With PET-OMat-S (machine-learned potential), we obtain for CsRbHCl (R3m, No. 160) (under biaxial strain of +1.6% in the (0001) plane, other dimensions fixed) an energy difference ΔE with respect to the unstrained lattice of 1.281 meV per atom and an average of the two in-plane principal stresses (tension taken as positive) of 0.348 GPa.